First-principles data

optB88-vdW//rev-vdW-DF2 run on the reaction Cu(hfac)(vtms)* → Cu(hfac)* + vtms* on Al-terminated θ-CuAl2(001) precovered with 21.9 Cu per nm², 1.83 nm² cell, hfac: hexafluoroacetylacetonate, vtms: vinyltrimethylsilane, SiC5H12 (remark: the same calculation in rev-vdW-DF2 missed its lab check on clean surfaces' barriers; the surface itself rearranges; counts from the reactant's rearranged layer; the layer is metastable; it binds differently on the clean surface; the clean surface's value is doubtful) finished: transition-state energy relative to that on the clean surface, both referenced to the gas phase = 0.56 eV
LDA on r2SCAN+rVV10 geometries run on substrate-free GeO₂ film (tetragonal rutile, P42/mnm) with (110) orientation and 4 layers of cations, 2×1 cell, 1 × (3 O replaced by 2 N) on each face per 36 Å² cell (remark: not checked against measurements) finished: surface energy γ (mean of both faces, relative to the crystal and free NH3 and H2O at 0 K) = 2.8 J/m², energy above bulk rutile (P42/mnm) plus free NH₃ and H₂O at 0 K = 768.3 meV per cation, ΔE per 3 O → 2 N substitution (vs. bare film, NH₃ in, H₂O out, negative if favorable) = 3.294 eV, absolute electrostatic potential energy difference between the vacuum regions on either side of the slab = 0.01 eV
optB86b-vdW run on GaSe 4-layer slab, AbbA/BccB/CaaC/BccB stacking, stacking sequence read from the bottom up, capital letters denote anions (remark: not checked against measurements) finished: lattice constant a (taken from the isolated layer and kept fixed) = 3.773 Å, out-of-plane potential difference (top minus bottom, in vacuum) = -23.4 mV, out-of-plane dipole moment per unit area P_2D (positive upward) = -0.207 pC/m
rev-vdW-DF2 run on pristine (111) facet of Ni, ordered monolayer of the thiol C8H18S (R-SH → RS* + ½ H2, R = octyl), 4.81 × 10¹⁴ molecules/cm², 1 per cell finished: number of gauche dihedrals in the tail chains = 0 per cell, mean molecule–substrate bond count = 3 per molecule, mean d(S_mol–Ni_surf) = 2.21 Å
harmonic transition-state theory on optB88-vdW//rev-vdW-DF2 run on decomposition of surface-bound CH₃CH₂I to surface-bound CH₃CHI and H on Mo(110) with 3.6 coadsorbed PF₃ per nm², cell cross-section 1.12 nm^2 (remark: the same calculation in rev-vdW-DF2 missed its lab check on clean surfaces' barriers; the path may rise further; any barrier to entering the layer is left out; only an estimate, as no saddle converged; further bonds break past the saddle) finished: common logarithm of the reaction probability per surface collision from the gas phase at 300 °C, layer blocking not included = -1.5
HSE06 ΔSCF on r2SCAN+rVV10 geometries run on (111) face of silicon whose topmost atoms each carry a single hydrogen atom, O atom (in C2H2F3O2; bonded to C, and to Si of the surface) of reacted CF3COOH (turned into C2H2F3O2 (with H from the slab, on Si)), coverage = 0.87/nm2 (remark: other products may be lower) finished: BE(O 1s) relative to E_vac of the surface prior to adsorption (single-line experimental calibration) = 536.83 eV
DFT-r2SCAN run on Sb at the Σ7 symmetric tilt grain boundary with [0001] tilt axis and (213̄0) boundary plane in hcp Ru, 1 solute atom per 0.61 nm² (remark: not checked against measurements; the host has moments that may be an artifact) finished: solute segregation energy at the fracture surface, lowest-energy site of both surfaces, relative to a substitutional site in bulk Ru (negative means attraction to the surface) = -3.47 eV
DFT-r2SCAN run on InSb (space group F-43m) doped with 4.5×10²⁰ cm⁻³ Se occupying 3.12% of the Sb sublattice, neutral dopant superlattice, r2SCAN+rVV10 cell parameters of the undoped host (remark: not checked against measurements; rough, as the carriers share unlike valleys) finished: average linear lattice strain if the cell were allowed to relax = 0.005 %, fractional lattice constant change divided by dopant number density = 0.11 Å³, theoretical band gap change due to dopant-induced lattice strain alone = -0.001 eV